When the (11-20) surface of SrCuBi (P63/mmc) (6.9 Å film) is calculated with DFT (r2SCAN), the mean distance to the closest neighbouring atom is 2.816 Å, the separation of the film's two opposite outermost atomic planes is 5.026 Å and the minimum atomic pair distance r_min is 2.557 Å.
When the neutral tantalum vacancy (next to 5 Ge, 8 Ta and 2 V) in tantalum vanadium germanide Ta₉VGe₆ (Amm2) (32-site supercell, all Δμ = 0 relative to the elemental phases) is calculated with DFT (r2SCAN), the defect formation enthalpy ΔH_f is 1.94 eV.
We ran DFT-PBEsol on the (100) surface plane of Ta-Cr compound Ta₄Cr (I4/m) (film 3.6 angstroms in thickness) and found that its magnetization M is 0.65 μB per atom.
We ran DFT-PBEsol on a nickel dopant on an aluminum site in copper mercury aluminum telluride CuHg₂AlTe₄ (Pmn2₁) (site fraction 1/4) (remark: doubtful) and found that its ΔE_sub is 1.35 eV.
When the neutral scandium vacancy (14-fold site) in Sc-Cu-Ga-Al compound Sc₄Cu₂GaAl (R-3m) (32-atom host supercell) is calculated with optPBE-vdW, the density of electronic states g(E) within roughly 0.4 eV on either side of the Fermi level is 0.771 states/eV per atom.
We ran vdW-DF-cx on a nanosheet of BiSbTe₃ (Pmn2₁) (layer count 1) (remark: doubtful: it includes the strain energy of another functional's geometry) and found that its ΔH_f is -0.01 eV per atom.
We ran vdW-DF2 on a sodium dopant on a silicon site in cubic BaSi₂ (site fraction 1/16) (remark: doubtful: it includes the strain energy of another functional's geometry) and found that its ΔE_sub is 0.42 eV.
When the (110) surface of Sr4Mg3Al (P4/mmm) (14.3 Å film) is calculated with DFT (r2SCAN), the density of electronic states g(E) within roughly 0.2 eV on either side of the Fermi level is 0.826 states/eV per atom.
We ran DFT-PBEsol on a slab model of the (10-10) surface of Sc-Au-Sn compound ScAuSn (approximately 8 Å thick, indexed in the ordered unit cell, with Ag on the outermost Au sites) and found that its mean distance to the closest neighbouring atom is 2.797 Å, its height difference Δz between the highest and lowest atoms is 6.673 Å and its substituent–host nearest-neighbor distance in the film is 2.718 Å.
When the (110) surface plane of rubidium mercury oxide Rb₄Hg₂O (C2/m) (film 12.4 angstroms in thickness) is calculated with DFT (r2SCAN), the electron work function is 1.84 eV.
We ran hybrid DFT (HSE06) on a slab model of the (110) surface of Ru-Co-Al compound RuCo₂Al (thickness t ≈ 8 Å) and found that its density of electronic states g(E) within roughly 0.2 eV on either side of the Fermi level is 0.382 states/eV per atom, its degree of spin polarisation around E_F is -19.98 % and its max. atomic spin moment m_s is 2.001 μ_B.
We ran DFT (r2SCAN) on UB₂C (Pmma) and found that its V/N is 10.7 Å^3/atom.
We ran DFT-PBEsol on Co₂LaSiP (I4mm) and found that its wavenumber of the lowest-lying optical phonon at the Brillouin zone centre (negative if imaginary) is 151.3 1/cm.
We ran DFT-PBEsol on a neutral helium interstitial in Pd-Ag compound Pd₇Ag (Fm-3m) (supercell of 32 atoms, under palladium-rich conditions) and found that its defect formation enthalpy ΔH_f is 3.75 eV.
When a neutral boron interstitial in strontium yttrium platinum phosphide SrYPt₂P₂ (P-3m1) (24-site supercell, all Δμ = 0 relative to the elemental phases) is calculated with DFT-PBEsol, the defect formation enthalpy ΔH_f is 1.67 eV.
When the (10-10) surface plane of yttrium rhodium silicide Y₂Rh₃Si (P6₃/mmc) (film 14.2 angstroms in thickness) is calculated with SG4 (remark: doubtful: it includes the strain energy of another functional's geometry), the specific surface energy is 1.93 J m⁻².